Calculated properties

a C vacancy near the interface of SiO2 on 4H-SiC(1-100) (0.2 Å into the 4H-SiC from interface 2, at a site bonded to 1 O + 3 Si) was studied in HISS (remark: one site in one model; shallow levels aren't counted; the defect moves or rebonds away from this site; includes a wider rearrangement of the stack), where its lowest-formation-energy charge state with the Fermi level at the valence band edge of 4H-SiC equals 2 e and its q(EF = EC), 4H-SiC equals 0.00 e.